Calculated properties

| formula | space group | system | method | calculated energy gap [eV] | lab value |
|---|---|---|---|---|---|
| monoclinic Cd10SSe8Te | Cm | - | HSE06@PBE | 1.1 | - |
| trigonal LaY2ScO6 | P3m1 | - | r2SCAN meta-GGA | 4.0 | - |
| CuPt-ordered GaP0.5As0.5 | R3m | +2% uniaxial strain along [11-20] | PBE+D3+SOC | 0.6 | unstrained GaP0.5As0.5 (alloy, F-43m): band gap 2.05 eV |
| cubic GaN | - | at 10 GPa | DFT (PBE) | 2.1 | GaN (cubic, F-43m) at ambient pressure: band gap 3.3 eV |
| ZrTiNb4N6 | C2 | - | r2SCAN meta-GGA | 0.0 | - |
| antifluorite Na2Se | Fm-3m | +2% uniaxial strain along [001], other dimensions held | HSE06@PBE | 2.8 | - |
| tetragonal Ni3Hg2Ga | P4/mmm | on the lattice of Ni3Zn2Ga | DFT (PBEsol) | 0.0 | - |
| monoclinic ordered Ge0.25Sn0.75 | C2/m | at 2 GPa | DFT-LDA | 0.0 | - |
| monoclinic ordered Si0.125Ge0.875 | Cm | at 1 GPa | DFT (PBEsol) | 0.0 | - |
| trigonal ordered Sn0.125Ge0.625Si0.25 | P3m1 | -1.5% uniaxial strain along [0001], other dimensions held | r2SCAN meta-GGA | 0.0 | - |
| trigonal In2AlAs3 | P3m1 | - | GW (G₀W₀@PBE) | 0.8 | - |
| orthorhombic SiC | Imm2 | -1.5% biaxial strain in the (001) plane | r2SCAN meta-GGA | 0.3 | unstrained SiC (4H, P63mc): band gap 3.26 eV (below 5 K) |